At the DFT-r2SCAN level, orthorhombic IrCaSi₂ in No. 63 shows a magnitude of C_Q(Ir) of 301 MHz and a highest nuclear quadrupole resonance frequency of iridium of 170 MHz.
According to DFT-r2SCAN, the 197Au Mössbauer spectrum of orthorhombic Cd₅AuLi₆ in No. 71 has a ΔE_Q(Au) of 0.15 mm/s.
At the DFT-r2SCAN level, orthorhombic OsTaZr in No. 74 shows a zz component of the Os electric-field-gradient tensor in its principal axis system of 21.8 ×10²¹ V/m², a η_Q(Os) of 0.90, a magnitude of C_Q(Os) of 452 MHz and a highest nuclear quadrupole resonance frequency of osmium of 255 MHz.
At the DFT-r2SCAN level, NbNi3Au2 in Cmmm shows a magnitude of C_Q(Au) of 42.7 MHz and a highest nuclear quadrupole resonance frequency of gold of 21.4 MHz.
At the r²SCAN with spin–orbit coupling level, tetragonal Co₄Fe₂Ge₂C in No. 139 shows a local orbital moment on Fe for spin quantisation along the c axis of 0.049 μB, a local orbital moment on C for spin quantisation along the c axis of 0.007 μB and a μ_orb of Fe (spins ∥ a) of 0.045 μB.
At the DFT-r2SCAN level, SrAu2F8 in I-4 shows a root-mean-square displacement of Sr along one axis at 0 K of 0.046 Å, a root-mean-square displacement of Au along one axis at 0 K of 0.037 Å and a root-mean-square displacement of F along one axis at 0 K of 0.072 Å.
According to HSE06 with spin–orbit coupling, electrons in SrPd3O4 in Pm-3n has a (PF/τ)_max (300 K) of 2.8 ×10¹⁰ W/(m K² s), a (PF/τ)_max (600 K) of 7.6 ×10¹⁰ W/(m K² s) and a (PF/τ)_max (900 K) of 13 ×10¹⁰ W/(m K² s).
At the r²SCAN with spin–orbit coupling level, Ti3Co2Ir in P4/mmm shows a μ_orb of Ir (spins ∥ a) of 0.009 μB.
At the r²SCAN+rVV10 level, a trigonal GeO₂(101̄0)/MoSe₂(0001) stack shows a work of separation of 0.26 J m-2, a smallest cross-interface atomic separation of 3.23 Å and an interface dipole of 0.05 eV.
According to DFT-r2SCAN, the 197Au Mössbauer spectrum of orthorhombic Zn₄AuRh in No. 71 has a ΔE_Q(Au) of -2.97 mm/s, a zz component of the Au electric-field-gradient tensor in its principal axis system of -27.7 ×10²¹ V/m² and a η_Q(Au) of 0.25.
According to r²SCAN with spin–orbit coupling, NiMn2Se4 in C2/m has a magnetic anisotropy constant K of 0.25 MJ/m³, a magnetic anisotropy energy (MAE) of 0.069 meV per magnetic atom, an anisotropy field of 1.2 T, a magnetic hardness parameter κ of 1.07 and an upper limit of the energy product of 55 kJ/m³.
At the r²SCAN with spin–orbit coupling level, orthorhombic IrNi₂ in No. 63 shows a m_orb(Ir) for M ∥ b of 0.027 μB and a local orbital moment on Ir for spin quantisation along the c axis of 0.078 μB.
According to r²SCAN+rVV10 with HSE06 band edges, Fm-3m NiSi2(110) on Cmc21 Bi2SiO5(100) (remark: this method failed a lab check: a barrier's change between two metals on one substrate) has an n-type SBH of 0.65 eV.
At the DFT-r2SCAN level, cubic LiI in No. 225 shows a ν_TO(Γ) of 125 cm^-1. Measurements on LiI (Fm-3m) find a zone-centre TO phonon of 144 cm⁻¹ (NaCl structure).
According to DFT-r2SCAN, orthorhombic InPt₂Ge in No. 57 has a visible light transmittance of a 10 nm film of 32 %.
At the HSE06 with spin–orbit coupling level, mobile electrons in trigonal MoW₂Se₄S₂ in No. 156 shows a (PF/τ)_max (300 K) of 5.5 ×10¹⁰ W/(m K² s), a (PF/τ)_max (600 K) of 12 ×10¹⁰ W/(m K² s) and a (PF/τ)_max (900 K) of 22 ×10¹⁰ W/(m K² s).
According to DFT-r2SCAN, rhombohedral CuPtBa₆ in No. 148 has a zz component of the Cu electric-field-gradient tensor in its principal axis system of 0.54 ×10²¹ V/m², a η_Q(Cu) of 0.00, a magnitude of C_Q(Cu) of 2.90 MHz and a highest nuclear quadrupole resonance frequency of copper of 1.45 MHz.
According to r²SCAN+rVV10, Pm-3m LaPd3(100) on C2/m AlNbO4(001) has an interface dipole of 0.53 eV.
At the DFT-r2SCAN level, a chemically disordered alloy of Y₂.₆₆₇Gd₀.₃₃₃GaO₆ in No. 36 shows a net spin magnetic moment per atom of 0.00 μ_B/atom.
According to r²SCAN+rVV10, beta-HgI₂O₆ has a zz component of the Hg electric-field-gradient tensor in its principal axis system of -20.4 ×10²¹ V/m², a η_Q(Hg) of 0.52, a magnitude of C_Q(Hg) of 191 MHz and a highest nuclear quadrupole resonance frequency of mercury of 99.4 MHz.
According to r²SCAN+U, triclinic Ti₄La₃BaO₁₂ in No. 1 has a saturation magnetic polarisation J_s of 0.14 T.
According to r²SCAN with HSE06 band edges, O replacing N in monoclinic Al₃ScN₄ in No. 8 (site 2a at 0.56 0 0.25, in the growth that favours it most) (remark: further charges may be stable) has an E_form (E_F at midgap) of -0.36 eV.
At the DFT-r2SCAN level, ScIrSi in P-62m shows a magnitude of C_Q(Ir) of 297 MHz and a highest nuclear quadrupole resonance frequency of iridium of 148 MHz.
According to DFT-r2SCAN, the NbN/SiGe(001) contact has an interfacial energy of 1.14 J m-2.